Simulation summary

Crystal & System & Theory & Remark & d(Ge-H), q = 0 [angstrom] & Harmonic ν(Ge-H) at charge state 0 [1/cm] & Anharmonically corrected Ge-H stretching frequency, q = 0 [1/cm] & Harmonic ω(Ge-D) at charge state 0 [1/cm] & Anharmonic ν(Ge-D), q = 0 [1/cm] \\
\hline
Ge_db + H (site back-bonded to three Ge) near the interface of an Al2O3 film on a Ge(001) substrate & 0.3 Å deep in Ge, interface 1, top Al2O3/Ge(001) interface & r²SCAN & one site in one model; this method missed its lab check & 1.518 & 2140 & 2062 & 1524 & 1484 \\